r2SCAN+rVV10 gives the etch step (*O)2SiF2 + CF4(g) → (*O)SiF3 + *OCF3 (CF4 breaking the Si-O back bond; once the site has reacted with 1 HF) on α-cristobalite SiO2(101) with a surface fluorine density of 4.9 nm⁻² (1.63 nm² slab model) (remark: charges from the smooth valence density) a Bader charge of the reacting Si atom at the transition state of 3.29 e, a Bader charge of the reacting O atom at the transition state of -1.54 e, a Bader charge of the reacting C atom at the transition state of 2.60 e and a Bader charge of the reacting F atom at the transition state of -0.81 e.